Simulation summary

a-Al0.74B0.26O1.5
functional: r²SCAN with HSE06's shift
remark: a learned potential made the glass
computed Tauc-plot optical bandgap: 6.00 eV
n(633 nm): 1.641

a-Mg0.57Si0.43O1.43
functional: r2SCAN meta-GGA
remark: a learned potential made the glass
ΔE_f: -2.924 eV per atom

a-Ge38Sb23Se39
functional: r²SCAN with HSE06's shift
remark: a learned potential made the glass
n(1550 nm): 4.043

a-Zr0.49Sr0.3Y0.15Al0.06O1.595
functional: r2SCAN meta-GGA
remark: a learned potential made the glass
static relative permittivity: 18.1

a-Al0.53Zr0.47O1.735
functional: r²SCAN with HSE06's shift
remark: a learned potential made the glass
computed Tauc-plot optical bandgap: 5.35 eV
n(633 nm): 1.982

amorphous As41S37Se22
functional: r²SCAN with HSE06's shift
remark: a learned potential made the glass; this method failed a lab check: Tauc gap, between like materials
computed Tauc-plot optical bandgap: 1.85 eV

a-Si0.75Ba0.15Al0.1OxNy (N/(N+O) = 0.16)
functional: r²SCAN with HSE06's shift
remark: a learned potential made the glass
computed Tauc-plot optical bandgap: 5.69 eV
n(633 nm): 1.623

amorphous Sb17As6Te40Se37
functional: r²SCAN with HSE06's shift
remark: a learned potential made the glass; this method failed a lab check: Tauc gap, between like materials
computed Tauc-plot optical bandgap: 0.773 eV